## HfF₄(100) with an extra HfF₄ formula unit, added Hf atom (originally bonded to 6 F) carrying 2 OCH3 (the surface has 2 F fewer), surface unit cell of 1.52 nm²
r²SCAN+rVV10 results
Bader charge of the Hf atom: 2.82 e
total Bader charge of the ligands: -1.18 e
outward displacement of the Hf atom: -0.41 Å
length of the Hf atom's shortest bond to the surface: 2.00 Å
number of the Hf atom's remaining bonds to the surface: 4

## fluorinated monoclinic HfO2(-111), with 18.3 F per nm², top Hf atom (originally bonded to 6 F; already out on the surface, 6.3 Å from its lattice site) carrying 3 NMe2 (the surface has 3 F fewer), in a rebuilt form of the surface, 1.31 nm² cell
r²SCAN+rVV10 results
remark: the surface has many rebuilt forms, and lower ones may exist; the surface is metastable, as it has a lower form
Bader charge of the Hf atom: 2.51 e
total Bader charge of the ligands: -1.63 e
outward displacement of the Hf atom: 0.10 Å
length of the Hf atom's shortest bond to the surface: 2.27 Å
number of the Hf atom's remaining bonds to the surface: 3